Formula	Symmetry	Case	Functional	Remark	Substitution energy [eV]
RhSn2	I4/mcm	Ir substituting for Rh, 1 in 8	N12	-	0.53
SrHg3	P63/mmc	Na substituting for Sr, 1 in 6	r2SCAN	-	0.97
AuCuIn	I4mm	Ni$_{Cu}$ center, 1 out of 9	r2SCAN	-	0.04
Ti$_3$NbC$_2$N$_2$	R3m	Si$_{C}$ center (next to 6 Ti), 1 out of 8	SevenNet-l3i5 (machine-learned potential)	-	2.81
scheelite-type barium tungsten oxide	-	Hf$_{W}$ center, 1 out of 4	BEEF-vdW	doubtful: it includes the strain energy of another functional's geometry	2.35
Ca$_3$Pt$_8$In	Cm	Sc$_{Ca}$ center (next to 4 Ca and 12 Pt), 1 out of 9	r²SCAN+SOC	doubtful: it includes the strain energy of another functional's geometry	0.15
Ti$_4$RuNi$_3$Si$_4$	Pm	Bi$_{Si}$ center (site 4 of 4), 1 out of 8	PET-OMAD-S (machine-learned potential)	-	2.61
wurtzite magnesium telluride	P6$_3$mc	P$_{Mg}$ center, 1 out of 24	HSE06	doubtful: it includes the strain energy of another functional's geometry	4.36